Computed values

Within r2SCAN, Ni at the bcc Mo Σ9 (114)[1-10] symmetric tilt GB (one solute atom per 0.84 nm²) (remark: not checked against measurements) is found to have a free-surface segregation energy from a substitutional site in bulk Mo (negative if bound) (solute left where the cleavage finds it) of -1.50 eV.

Within r2SCAN, interfacial W at coincident Mo(001)/TiN(001) (one solute atom per 0.79 nm², matched at 8:9 surface cells, rotated by 45°, TiN strained by -0.7% and -0.7%) (remark: not checked against measurements; an idealized interface, with no sites tried inside the TiN) is found to have a free-surface segregation energy from a substitutional site in bulk Mo (negative if bound) (solute on the TiN fracture surface) of 5.07 eV.